DFT results

[DFT (PBEsol)] Pd3Au (I4/mmm): formation energy from the elements = 0.0 eV per atom
[DFT (PBEsol)] LiInC (F-43m): formation energy from the elements = 0.4 eV per atom
[r2SCAN+rVV10] AlGaIn2S2Se2 (Pm) (remark: doubtful: it includes the strain energy of another functional's geometry): formation energy from the elements = -0.7 eV per atom
[r2SCAN meta-GGA] AuCaPtSr (F-43m): formation energy from the elements = -0.8 eV per atom
[PBEsol+SOC] CsFr2H4Pt2Rb (Amm2) (remark: doubtful: it includes the strain energy of another functional's geometry): formation energy from the elements = -0.2 eV per atom
[DFT-LDA] T2-Al2C2Mg (P-3m1) (remark: doubtful: it includes the strain energy of another functional's geometry): formation energy from the elements = -0.1 eV per atom
[HSE06 hybrid DFT] AlCuGaZr (Pmmm): formation energy from the elements = -0.5 eV per atom
[DFT (PBEsol)] AgMgSr4 (P4/mmm): formation energy from the elements = -0.1 eV per atom